Calculated properties

gas-phase proton-transfer reaction IrF₆ + N₂H₄ → Ir(NH₂NH)F₅ + HF by ωB97X-D3(BJ) → length of the newly formed H–F bond in the second product 0.93 Å, H–F Mayer bond order in the second product (new bond) 0.97
pre-reactive complex for the protonolysis reaction TaF₅ + HCOOH → Ta(HCOO)F₄ + HF in the gas phase, 2S+1 = 1 by ωB97X-D3(BJ) → hydrogen–fluorine distance for the bond that the reaction forms 1.62 Å, H-F Mayer bond order (bond formed by the reaction) 0.10